DFT results

- interstitial H in amorphous In-Ga-Zn oxide (In:Ga:Zn = 1:3:2), 168-atom sample no. 3, Fermi level at the conduction band minimum, against ½H2: HISS (remark: a learned potential made the glass; not checked against measurements; includes a lasting rearrangement of the glass) ΔE_f of OH adjacent to two trapped electrons at its lowest-energy site (q = -1) -0.29 eV
- H_i defect in amorphous In-Ge oxide, cation ratio In:Ge = 5:1, sample mean, E_F at the conduction-band edge, referenced to ½H2: DD-PBE0 (remark: a learned potential made the glass; not checked against measurements) minimum formation energy among the sites for charge +1 -1.08 eV, defect formation energy at the lowest-energy site (q = -1, only the hydride counted for q = -1) 0.69 eV
- interstitial H in amorphous Sn-Zn oxide (Sn:Zn = 1:1), 155-atom sample no. 5, Fermi level at the conduction band minimum, against ½H2: DD-PBE0 (remark: a learned potential made the glass; not checked against measurements; includes a lasting rearrangement of the glass) ΔE_f of OH adjacent to two trapped electrons at its lowest-energy site (q = -1) -0.14 eV
- interstitial H in amorphous In-Si oxide (In:Si = 5:1), 155-atom sample no. 3, Fermi level at the conduction band minimum, against ½H2: HISS (remark: a learned potential made the glass; not checked against measurements) minimum formation energy among the sites for charge +1 -1.05 eV, defect formation energy at the lowest-energy site (q = -1, only the hydride counted for q = -1) -0.01 eV
- interstitial H in amorphous InGaZnO4 of low density (5.53 g/cm³), 168-atom sample no. 3, Fermi level at the conduction band minimum, against ½H2: HSE06 (relaxed in HSE06) (remark: a learned potential made the glass; not checked against measurements) minimum formation energy among the sites for charge +1 -0.97 eV
- H_i defect in amorphous In-Zn oxide, cation ratio In:Zn = 1:1, Δμ = 0 relative to ½H2, E_F = CBM, sample 2 with 162 atoms: HISS (remark: a learned potential made the glass; not checked against measurements) ΔE_f of OH adjacent to two trapped electrons at its lowest-energy site (q = -1) -0.18 eV
- H_i defect in amorphous Ga-Zn oxide, cation ratio Ga:Zn = 1:1, Δμ = 0 relative to ½H2, E_F = CBM, sample 7 with 162 atoms: r2SCAN (remark: a learned potential made the glass; not checked against measurements; includes a lasting rearrangement of the glass) ΔE_f of OH adjacent to two trapped electrons at its lowest-energy site (q = -1) 0.61 eV
- H interstitial in amorphous In-W-Zn-O (In:W:Zn = 3:1:2), Δμ = 0 relative to ½H2, E_F = CBM, sample 5 with 155 atoms: HSE06 (remark: a learned potential made the glass; not checked against measurements) minimum formation energy among the sites for charge +1 -0.58 eV, defect formation energy at the lowest-energy site (q = -1, only the hydride counted for q = -1) 0.01 eV
- H_i defect in amorphous Sn-Zn oxide, cation ratio Sn:Zn = 1:2, Δμ = 0 relative to ½H2, E_F = CBM, sample 1 with 154 atoms: HSE06 (remark: a learned potential made the glass; not checked against measurements) minimum formation energy among the sites for charge +1 -1.20 eV, defect formation energy at the lowest-energy site (q = -1, only the hydride counted for q = -1) 0.38 eV
- interstitial hydrogen in amorphous indium–gallium–tin–zinc oxide, In:Ga:Sn:Zn = 2:1:1:2, Δμ = 0 relative to ½H2, E_F = CBM, sample 3 with 145 atoms: HISS (remark: a learned potential made the glass; not checked against measurements; includes a lasting rearrangement of the glass) ΔE_f of OH adjacent to two trapped electrons at its lowest-energy site (q = -1) -0.78 eV
- H_i defect in amorphous In-Hf oxide, cation ratio In:Hf = 5:1, Δμ = 0 relative to ½H2, E_F = CBM, sample 1 with 155 atoms: HISS (remark: a learned potential made the glass; not checked against measurements) minimum formation energy among the sites for charge +1 -0.84 eV, defect formation energy at the lowest-energy site (q = -1, only the hydride counted for q = -1) 0.57 eV, ΔE_f of OH adjacent to two trapped electrons at its lowest-energy site (q = -1) -0.05 eV